Simulation summary

La2Pt2Ag (Cmmm) by WC => mean atomic volume 24.1 Å³/atom
CsCl-type MnNi by MEAM (force field) (remark: without LO-TO splitting) => ω<sub>max</sub>(Γ) 311 cm-1